First-principles data

trigonal SrMg<sub>2</sub>Bi<sub>2</sub>(10-11) on cubic Xe(111)
functional: r2SCAN+rVV10
W<sub>sep</sub>: 0.141 J/m^2
shortest nearest-neighbor distance across the interface: 3.61 Å
interfacial dipole shift: 0.276 eV

tetragonal CrO<sub>2</sub>(100) on trigonal Hf<sub>2</sub>N<sub>2</sub>S(01-11)
functional: r2SCAN+rVV10
remark: this method failed a lab check: work of separation
W<sub>sep</sub>: 1.22 J/m^2

Fddd TiGe2(111) on R-3m NaN3(11-20), fit 2
functional: r2SCAN+rVV10
shortest nearest-neighbor distance across the interface: 2.43 Å
interfacial dipole shift: 0.495 eV

Fm-3m Co2MnSi(110) on P-6m2 NbN(10-11)
functional: r2SCAN+rVV10
W<sub>sep</sub>: 3.78 J/m^2
shortest nearest-neighbor distance across the interface: 2.42 Å
work function of the film minus that of the substrate: 1.10 eV

hexagonal Cr<sub>2</sub>AlC(0001) on tetragonal Cu<sub>2</sub>CdGeTe<sub>4</sub>(110)
functional: r2SCAN+rVV10
remark: this method failed a lab check: work of separation
W<sub>sep</sub>: 2.85 J/m^2

Re dissolved in Cu at 800 K
functional: r2SCAN meta-GGA
ΔG<sub>seg</sub> at grain boundaries: -0.271 eV
ΔE<sub>seg</sub> (deepest site): -0.362 eV
solute relaxation volume: 4.50 Å3

trigonal SrSb<sub>2</sub>O<sub>6</sub>(11-20) on trigonal SrGeTeO<sub>6</sub>(11-20)
functional: r2SCAN+rVV10
W<sub>sep</sub>: 2.89 J/m^2
shortest nearest-neighbor distance across the interface: 1.88 Å
interfacial dipole shift: 0.118 eV

cubic PbS(111) on cubic Be<sub>2</sub>C(111)
functional: r2SCAN+rVV10 with HSE06 band edges
valence band offset ΔE<sub>v</sub> (positive if lower in the substrate): -0.0795 eV
conduction band offset ΔE<sub>c</sub> (positive if lower in the substrate): -1.55 eV

monoclinic Lu<sub>2</sub>SiO<sub>5</sub>(20-1) on orthorhombic ThSe<sub>2</sub>(101)
functional: r2SCAN+rVV10
W<sub>sep</sub>: 0.806 J/m^2
shortest nearest-neighbor distance across the interface: 2.19 Å
interfacial dipole shift: -0.932 eV

Fm-3m CsF(100) on P212121 BaGeO3(001)
functional: r2SCAN+rVV10
W<sub>sep</sub>: 0.386 J/m^2
shortest nearest-neighbor distance across the interface: 2.62 Å
interfacial dipole shift: -1.05 eV

LaLu<sub>0.25</sub>Ga<sub>0.75</sub>O<sub>3</sub>/Ag<sub>0.5</sub>K<sub>0.5</sub>TaO<sub>3</sub> heterojunction on BaTiO<sub>3</sub>(001)
functional: a dielectric-dependent hybrid with spin–orbit coupling
valence band offset ΔE<sub>v</sub> (positive if lower in the second layer): -0.0109 eV
calculated bandgap of the first layer: 5.98 eV
calculated bandgap of the second layer: 3.58 eV

Im-3m Ir3Ge7(110) on P-4m2 InGaAs2(112) [zincblende (110)], fit 3
functional: r2SCAN+rVV10
remark: this method failed a lab check: work of separation
W<sub>sep</sub>: 1.58 J/m^2